Simulation summary

| Crystal | Symmetry | Theory | Calculated bandgap [eV] |
|---|---|---|---|
| tetragonal MoCuKN2 | P-4m2, No. 115 | vdW-DF2 | 0.0 |